Calculated properties

W in place of Ga with additional F near the interface of amorphous SiO2 atop amorphous InGaZnO4 in model 2 (depth in a-InGaZnO4 = 2.5 Å, relative to interface 1) was studied in DFT-r2SCAN (remark: one site in one model; includes a wider rearrangement of the stack; not checked against measurements), where its passivation reaction energy referenced to F2 molecules, with the Fermi level at mid-gap of amorphous InGaZnO4 (negative = exothermic) equals -2.91 eV and its energy change on passivation from HF, evolving 1/2 H2, with the Fermi level at midgap of amorphous InGaZnO4 (exothermic < 0) equals -0.09 eV.